Computed values

Within PBE0-D3(BJ)/SMD//B3LYP-D4 with no outer waters, the displacement of 2 H$_{2}$O from aqueous [La(H$_{2}$O)$_{9}$]³⁺ by one SO$_{4}$²⁻ ion to form [La(SO$_{4}$)(H$_{2}$O)$_{7}$]⁺ (ligand, in any protonation state: sulfate) (remark: the same calculation in ωB97M-V/SMD missed its lab check; the method's mean absolute error on like measurements is 8.8 log units) is found to have a log K for binding at 25 °C of 11.2.